According to HSE06 with spin–orbit coupling, electrons in SrY2O4 (Pnma) has a maximum PF/τ at room temperature of 4.0 ×10¹⁰ W/(m K² s), a maximum PF/τ at 600 K of 11 ×10¹⁰ W/(m K² s) and a maximum PF/τ at 900 K of 19 ×10¹⁰ W/(m K² s).
According to r2SCAN meta-GGA, L21 MgNi2Sb has an electron–phonon mass-enhancement parameter λ of 0.57, a share of the total EPC constant due to the three lowest-frequency phonon branches of 69 %, a superconducting transition temperature of 1.3 K, a T_c (anisotropic) of 1.9 K, a McMillan T_c of 1.5 K and a superconducting transition temperature from the Allen–Dynes formula of 1.5 K.
According to r2SCAN+U, CoBO3 (R-3c, #167) (at 600 K) has a lattice thermal conductivity (k_L) of 29 W m⁻¹ K⁻¹, an isotopically pure lattice thermal conductivity of 30 W m⁻¹ K⁻¹, a phonon thermal conductivity for a grain size of 100 nm of 19 W m⁻¹ K⁻¹, a lattice thermal diffusivity of 6.8 mm²/s, a ρc_v of 4.35 MJ/(m³ K) and a heat-capacity-weighted mean anharmonic linewidth relative to frequency (%) of 1.1.
At the r2SCAN meta-GGA level, IrPS (P213, #198) shows a C11 of 459 GPa, a C12 of 77.8 GPa and a C44 of 112 GPa.
At the r2SCAN with spin–orbit coupling level, ordered Hg0.5Zn0.5Se (Pmn21, #31) (remark: The undoped crystal's own electrons and holes change the coefficient by 10 μV/K or more up to 10¹⁸ per cm³ at 600 K and up to 10¹⁹ at 900 K, and the second set's often at heavier doping and lower temperature too. Those values, of which some even have their sign reversed, hang on the gap, and on giving electrons and holes the same relaxation time. r2SCAN usually makes a gap too narrow. HSE06 gives these bands a gap of 0.81 eV) shows a Seebeck coefficient at zero doping and 300 K with 1/τ(E) ∝ DOS(E) of -525 μV K⁻¹, a Seebeck coefficient at zero doping and 600 K with 1/τ(E) ∝ DOS(E) of -255 μV K⁻¹ and a Seebeck coefficient at zero doping and 900 K with 1/τ(E) ∝ DOS(E) of -169 μV K⁻¹.
At the HSE06 with spin–orbit coupling level, mobile holes (h⁺) in CaYCuSe3 (Cmcm, #63) shows a thermoelectric power (TEP) at 600 K with doping of 1e+18 per cubic centimetre of 570 μV K⁻¹, a thermoelectric power (TEP) at 600 K with doping of 1e+19 per cubic centimetre of 375 μV K⁻¹, a thermoelectric power (TEP) at 600 K with doping of 1e+20 per cubic centimetre of 198 μV K⁻¹ and a thermoelectric power (TEP) at 600 K with doping of 1e+21 per cubic centimetre of 74 μV K⁻¹.
According to HSE06 with spin–orbit coupling, holes in AgSn2(PO4)3 (R-3c) (remark: The holes are so heavy that they may hop rather than move in bands, which the calculation assumes) has a thermoelectric power (TEP) at 600 K with doping of 1e+18 per cubic centimetre of 762 μV K⁻¹, a thermoelectric power (TEP) at 600 K with doping of 1e+19 per cubic centimetre of 564 μV K⁻¹, a thermoelectric power (TEP) at 600 K with doping of 1e+20 per cubic centimetre of 366 μV K⁻¹ and a thermoelectric power (TEP) at 600 K with doping of 1e+21 per cubic centimetre of 169 μV K⁻¹.
At the r2SCAN meta-GGA level, the O 1s core level of Te2O5 (P21) (reference: IrO2, in space group 136) shows a VBM-referenced binding energy (BE) of 528.77 eV, a BE shift of -1.23 eV, an initial-state term of the binding energy shift ΔE_B of -2.75 eV and a screening contribution to the core-level shift of 1.52 eV.
At the PBEsol with spin–orbit coupling level, Y2Pt2In (P4/mbm, #127) shows a plasma energy ħω_p of 3.8 eV, a r.m.s. band velocity at the Fermi level of 0.40 ×10⁶ m/s, a spin-summed Fermi-level DOS of 0.74 per eV per atom, an electron–phonon mass-enhancement parameter λ of 0.62, an electron–phonon transport coupling constant λ_tr of 0.64 and a λ_tr-weighted median phonon energy of 9.3 meV.
At the HSE06 hybrid DFT level, KMoO2(PO4) (Fddd, #70) shows an electronic contribution to the dielectric constant of 2.83, a n of 1.68, a Δn of 0.100, a sub-bandgap reflectance of 0.065 and an electronic part of the polarisability (α_el) of 12.1 Å³ per formula unit.
According to r2SCAN with spin–orbit coupling, holes in ZnCl2 (P42/nmc) has a maximum PF/τ at room temperature of 14 ×10¹⁰ W/(m K² s), a maximum PF/τ at 600 K of 35 ×10¹⁰ W/(m K² s) and a maximum PF/τ at 900 K of 51 ×10¹⁰ W/(m K² s).
At the r2SCAN+rVV10 level, CsNdS2 (R-3m, #166) (at 300 K) shows a median mean free path of heat-carrying phonons of 21 nm, a median v_g (heat carriers) of 2.0 km s⁻¹ and a median relaxation time of heat-carrying phonons of 12 ps.
At the r2SCAN with spin–orbit coupling level, negative charge carriers (e⁻) in BaZnPF (P4/nmm, #129) (remark: The undoped crystal's own electrons and holes change the coefficient by 10 μV/K or more up to 10¹⁸ per cm³ at 900 K, and the second set's often at heavier doping and lower temperature too. Those values hang on the gap, and on giving electrons and holes the same relaxation time. r2SCAN usually makes a gap too narrow. HSE06 gives these bands a gap of 1.19 eV) shows a thermoelectric power (TEP) at room temperature with doping of 1e+18 per cubic centimetre of -382 μV K⁻¹, a thermoelectric power (TEP) at room temperature with doping of 1e+19 per cubic centimetre of -195 μV K⁻¹ and a thermoelectric power (TEP) at room temperature with doping of 1e+20 per cubic centimetre of -55 μV K⁻¹.
According to r2SCAN meta-GGA, Ca2PtO4 (Cmmm) has an averaged Ca self-IFC of 147 N/m, an averaged Pt self-IFC of 596 N/m and an averaged O self-IFC of 194 N/m.
At the r2SCAN+rVV10 level, In2TeS4 (I4/m, #87) shows a cell volume per atom of 25.6 Å3/atom.
According to r2SCAN with spin–orbit coupling, TiP2S6 (Fdd2, #43) has a Seebeck coefficient at zero doping and T = 900 K of 556 μV K⁻¹.